Calculated properties

Within rev-vdW-DF2, the band of the antisymmetric C-H stretch of CH3 bonded to N (the lower in wavenumber of 2 such; 7 modes per cell) at the reacting site after the step O-H* + Mo(NMe2)4 → O-Mo(NMe2)3* + HNMe2 on hydroxylated (101) face of α-cristobalite SiO₂ with 4.9 OH nm⁻² present as single silanols (1.6 nm² supercell) (remark: the product may have lower forms) is found to have a mean length of the stretching bonds of 1.108 Å.